Computed values

Compound	System	Theory	Remark	Result
reaction Cu(hfac)(cod)* → Cu(cyclo[CCH2CH2CHCHCH2CH2CH])(hfac)* + H* on Al-terminated θ-CuAl2(001)	cod: 1,5-cyclooctadiene, hfac: hexafluoroacetylacetonate	rev-vdW-DF2	this method puts whole depositions too far uphill; a bond is so stretched that an adsorbate may be little more than its pieces; the surface itself rearranges	reaction energy with each species adsorbed separately -0.32 eV
tetragonal (P42/nmc) HfO2 with La on 12.5% of the cation sites and compensating vacancies on 3.12% of the O sites	clamped to the polar phase's (111) plane at 0% biaxial strain, in its own lowest orientation, one quasi-random Hf28La4O62 cell	LDA	the same calculation in r2SCAN+rVV10 missed its lab check; the tetragonal cell is distorted, and is tetragonal only on average; nearer to cubic than to tetragonal	total energy relative to the ferroelectric orthorhombic (Pca2_1) film -24.8 meV per formula unit